Computed values

Q: What does PBEsol give for LaY3O6 (No. 146) ((0001) in-plane biaxial strain of +1.2%)?
A: The lattice constant a is 5.928 Å, the lattice constant c is 14.82 Å, the density is 5.539 g/cm³, the mean distance to the nearest neighbour is 2.255 Å, the shortest distance from Y to its first shell of neighbours is 2.234 Å and the longest distance from Y to its first shell of neighbours is 2.338 Å.

Q: What does PBE+D3(BJ) give for t-tellurium ((0001) in-plane biaxial strain of +0.8%)?
A: The lowest optical phonon at the zone centre (negative if imaginary) is 81.73 cm⁻¹.

Task: estimate the PET-OMat-S (machine-learned potential) result for Pb2BiTaS6 (No. 12).
Answer: volume 25.4 Å³ per atom

Q: What does PBEsol give for SnSi4C5 (No. 44) ((001) in-plane biaxial strain of -1%)?
A: The mean electron effective mass is 0.29 electron masses.